DFT results

- C₈H₇N₃OS (space group P2₁/c): r²SCAN with spin–orbit coupling valence-band spin splitting 0.00 meV, coefficient α of the SOC-induced valence-band spin splitting 0.00 eV Å, SOC-induced conduction-band spin splitting 0.00 meV, conduction-band spin-splitting constant α 0.00 eV Å
- Mg₃K₂S₄ (space group P2/c): r²SCAN with spin–orbit coupling valence-band spin splitting 0.00 meV, coefficient α of the SOC-induced valence-band spin splitting 0.00 eV Å, SOC-induced conduction-band spin splitting 0.00 meV, conduction-band spin-splitting constant α 0.00 eV Å
- C₁₃H₁₈N₄O₂S (space group P1̄): r²SCAN with spin–orbit coupling valence-band spin splitting 0.00 meV, coefficient α of the SOC-induced valence-band spin splitting 0.00 eV Å, SOC-induced conduction-band spin splitting 0.00 meV, conduction-band spin-splitting constant α 0.00 eV Å
- Cs3HgZn2F9 (space group P-3m1): r²SCAN with spin–orbit coupling valence-band spin splitting 0.00 meV, coefficient α of the SOC-induced valence-band spin splitting 0.00 eV Å, SOC-induced conduction-band spin splitting 0.00 meV, conduction-band spin-splitting constant α 0.00 eV Å
- C₁₀H₁₂N₄O₅S₂Zn (space group C2/c): r²SCAN with spin–orbit coupling valence-band spin splitting 0.00 meV, coefficient α of the SOC-induced valence-band spin splitting 0.00 eV Å, SOC-induced conduction-band spin splitting 0.00 meV, conduction-band spin-splitting constant α 0.00 eV Å
- C₁₅H₁₄O₂S (space group P1̄): r²SCAN with spin–orbit coupling valence-band spin splitting 0.00 meV, coefficient α of the SOC-induced valence-band spin splitting 0.00 eV Å, SOC-induced conduction-band spin splitting 0.00 meV, conduction-band spin-splitting constant α 0.00 eV Å
- Ba₄SbAsBr₂ (space group P2/m): r²SCAN with spin–orbit coupling valence-band spin splitting 0.00 meV, coefficient α of the SOC-induced valence-band spin splitting 0.00 eV Å, SOC-induced conduction-band spin splitting 0.00 meV, conduction-band spin-splitting constant α 0.00 eV Å
- CrLaO₄F (space group C2/m): r²SCAN with spin–orbit coupling valence-band spin splitting 0.00 meV, coefficient α of the SOC-induced valence-band spin splitting 0.00 eV Å, SOC-induced conduction-band spin splitting 0.00 meV, conduction-band spin-splitting constant α 0.00 eV Å
- YAg3Sc2S6 (space group C2/m): r²SCAN with spin–orbit coupling valence-band spin splitting 0.00 meV, coefficient α of the SOC-induced valence-band spin splitting 0.00 eV Å, SOC-induced conduction-band spin splitting 0.00 meV, conduction-band spin-splitting constant α 0.00 eV Å
- RhScCl₆ (space group C2): r²SCAN with spin–orbit coupling valence-band spin splitting 10 meV, SOC-induced conduction-band spin splitting 6 meV
- Fr₂CdFeC₆N₆ (space group Fm3̄m): r²SCAN with spin–orbit coupling valence-band spin splitting 0.00 meV, coefficient α of the SOC-induced valence-band spin splitting 0.00 eV Å, SOC-induced conduction-band spin splitting 0.00 meV, conduction-band spin-splitting constant α 0.00 eV Å
- RbCs₂AsO₄ (space group Imm2): r²SCAN with spin–orbit coupling valence-band spin splitting 10 meV, coefficient α of the SOC-induced valence-band spin splitting 0.07 eV Å, SOC-induced conduction-band spin splitting 0.00 meV